At the ωB97M-V//r2SCAN+rVV10 level, the reaction Zr(hfac)* + 3 F* → Zr vacancy + ZrF3(hfac)(g) at a top Zr atom (originally bonded to 6 F; already out on the surface, 6.4 Å from its lattice site) on fluorinated m-ZrO2(-111) with 18.0 F/nm² (in a rebuilt form of the surface, 1.33 nm² cell) (remark: not checked against measurements; the surface has many rebuilt forms, and lower ones may exist; the surface is metastable, as it has a lower form) shows a desorption energy of the etch product of 3.09 eV.